Simulation summary

Calculations on RbMgMoCl6 (space group P312) with HSE06 hybrid DFT yield a sizes of the largest moments within atomic spheres (Mo) of 2.12 μB.